Simulation summary

ScBN2 (P3m1) was studied in DFT (PBEsol), where its directionally averaged hole effective mass (harmonic mean) equals 0.704 m₀.
A sheet of In3Ga5Se8 (+1% biaxial strain in its plane) was studied in DFT (PBE), where its directionally averaged hole effective mass (harmonic mean) equals 2.329 m₀, its strain energy per atom equals 1.545 meV atom⁻¹ and its average in-plane stress σ_2D (+ tensile, − compressive) equals 0.699 N/m.
Within DFT (PBE), a 2D sheet of SnSe2 is found to have a directionally averaged hole effective mass (harmonic mean) of 0.365 m₀.
Within PBE+D3(BJ), ordered GaTe0.25Se0.25S0.5 (#160) is found to have a directionally averaged hole effective mass (harmonic mean) of 0.260 m₀.
Within DFT (PBEsol), Ga3B3N5As (#8) (+1.6% axial strain in the [100] direction) (remark: doubtful) is found to have a directionally averaged hole effective mass (harmonic mean) of 0.391 m₀.
Within DFT (PBE), Cu2InGaO4 (P-3m1) (at 9 GPa) (remark: doubtful) is found to have a directionally averaged hole effective mass (harmonic mean) of 3.149 m₀.
HfZrPbBaO6 (#25) (fixed BaPbZrTiO6 cell) was studied in r2SCAN meta-GGA, where its directionally averaged hole effective mass (harmonic mean) equals 0.556 m₀.
SnMgS2 (#129) (at a pressure of 4 GPa) was studied in DFT-LDA, where its directionally averaged hole effective mass (harmonic mean) equals 0.753 m₀.